Crystal & Space group & Functional & Result \\
\hline
Mg2Ag5Au5 & C2/m & r2SCAN & absorption of a small sphere in water (400 to 700 nm) 32 μm²/μm³; absorption of a small sphere in water (700 to 1350 nm) 1.3 μm²/μm³ \\
BaGa2Po4 & I422 & r²SCAN+rVV10 & hole mass (in the ab plane) 0.92 m_e; hole mass (along c) 0.11 m_e \\
NaPtPaSe3 & Cmcm & r2SCAN & distance to the next valence band 0.01 eV \\
ThCr2Si2-type NdCo2P2 & - & r2SCAN & interband ε2 (0.5 eV) 27; interband ε2 (0.75 eV) 31; interband ε2 (1 eV) 26; interband ε2 (1.25 eV) 22; interband ε2 (1.5 eV) 19; interband ε2 (2 eV) 12 \\
Cu3Ag & P4/nmm & r2SCAN & electrons per atom (filled shells, Cu 3d) 9.8; band centre from the Fermi level (filled shells, Cu 3d) -2.91 eV; electrons per atom (filled shells, Ag 4d) 9.9; band centre from the Fermi level (filled shells, Ag 4d) -5.03 eV \\
RbCd2F6 & P-31m & r2SCAN & wavelength (dip in reflectance) 600 nm; reflectance (dip in reflectance) 29 % \\
Sc2Ir5Sn & Pbam & r2SCAN & reflectance (450 nm) 59 %; reflectance (550 nm) 56 %; reflectance (633 nm) 53 %; reflectance (650 nm) 52 % \\
TiV5W4 & P4/mmm & r2SCAN & volume 14.6 Å³/atom \\
Th3Am2O9 & I-4m2 & r2SCAN & hole mass (in the ab plane) 2.8 m_e \\
Cs3CuHf2Te10 & P-1 & r²SCAN+rVV10 shifted to the HSE06 gap & calculated onset above band gap 0.07 eV; onset of direct absorption at 10 per μm 1.90 eV; direct absorption at 589 nm 16 per μm; efficiency of an ideal solar cell 0.5 μm thick by direct absorption 25.3 % \\
NaScPaSe4 & Imma & r²SCAN+rVV10 & largest spin moment within a sphere 0.98 μB; best other order less best altermagnet -2.7 meV per magnetic atom \\
Ba2CuPuO6 & I4/m & r²SCAN+U & energy of formation -2.60 eV/atom \\
FeCo6Ni5 & Immm & r2SCAN & magnetisation 1.58 T; spin polarisation at Fermi level -66 % \\
Sc6RuSb2 & P-62m & r2SCAN & nearest neighbours (Sc–Ru) 2.68 Å; nearest neighbours (Sc–Sb) 2.99 Å \\
SbSiSe3 & R-3 & r²SCAN+rVV10 shifted to the HSE06 gap & calculated onset above band gap 0.41 eV; onset of direct absorption at 10 per μm 2.01 eV; direct absorption at 589 nm 16 per μm; efficiency of an ideal solar cell 0.5 μm thick by direct absorption 23.7 % \\
Pd12PtAu3 & P4/mmm & r2SCAN & shear modulus 49.3 GPa; Young's modulus 136 GPa; Poisson ratio 0.38; density 13.9 g/cm³; hydrostatic bulk modulus 181 GPa; universal anisotropy index 1.0 \\